Computed values

formula & space group & case & theory & remark & result \\
\hline
monoclinic HfO$_{2}$ & P2$_{1}$/c & P on the O site, charge 0, spin 1/2, on the O site with 3 Hf at a mean 2.08 Å, about C1 symmetry, nucleus: O with 3 Hf at 2.02 to 2.25 Å, 2.63 Å from the atom with the most spin & HSE06 & this charge is never the stable one & isotropic ¹⁷O hyperfine coupling a -16.9 MHz; axial ¹⁷O hyperfine coupling b (A∥ = a + 2b) -9.98 MHz; quadrupole coupling eQVzz/h of ¹⁷O 0.78 MHz; field-gradient asymmetry η 0.49; net spin on the atom (in its Voronoi cell) 0.062 electrons; net s spin on the atom (in its PAW sphere) 0.002 electrons \\
α-quartz SiO$_{2}$ & - & pair made of C on the Si site and Cu in an interstitial position, charge 0, spin 1/2, about C2 symmetry, nucleus: O with 1 Si at 1.58 Å and 1 Cu at 1.78 Å, 1.78 Å from the atom with the most spin, mean of 2 alike & HSE06 & - & isotropic ¹⁷O hyperfine coupling a -31.6 MHz; axial ¹⁷O hyperfine coupling b (A∥ = a + 2b) -13.0 MHz; quadrupole coupling eQVzz/h of ¹⁷O -3.71 MHz; field-gradient asymmetry η 0.61; net spin on the atom (in its Voronoi cell) 0.071 electrons; net s spin on the atom (in its PAW sphere) 0.004 electrons \\
sapphire (Al$_{2}$O$_{3}$) & - & pair made of Ge on the Al site and a vacancy on the O sublattice, charge -2, spin 1/2, about C1 symmetry, nucleus: O with 3 Al at 1.77 to 1.85 Å, 2.41 Å from the atom with the most spin & PBEsol on HSE06 geometries & - & isotropic ¹⁷O hyperfine coupling a -81.8 MHz; axial ¹⁷O hyperfine coupling b (A∥ = a + 2b) -13.8 MHz; quadrupole coupling eQVzz/h of ¹⁷O 2.19 MHz; net spin on the atom (in its Voronoi cell) 0.100 electrons \\